Calculated properties

At the PBE level, MnReYbSb2 [No. 156] (at a pressure of 2 GPa) (remark: 4f moments left out) shows a net spin moment of 0.46 μB per atom.
According to LDA, PbAlIn2Sr2 [No. 156] (uniaxial strain ε = +1.2% along [1-100]) has a calculated energy gap of 0.00 eV.
At the PBE+U level, VMn3O4F3 [No. 146] shows a net spin moment of 0.00 μB per atom.
According to PBEsol, Co5NbTa2Ti2 [No. 123] has a lattice parameter a of 2.817 Å, a c-axis length of 16.67 Å, a crystal density of 10.61 g/cm³, a mean NN distance of 2.560 Å and a distance from cobalt to the closest atom in its first coordination shell of 2.470 Å.